compound	symmetry	theory	formation energy [eV per atom]
ZrSi₂CGe₂	Imm2	BEEF-vdW	0.13
RbCsIn2Se4	P-6m2	GGA-PBEsol	-0.83
K₂PbSnCl₆	R3	r²SCAN	-1.66
SnHg₄S₂Te₃	Cm	r²SCAN-L	-0.10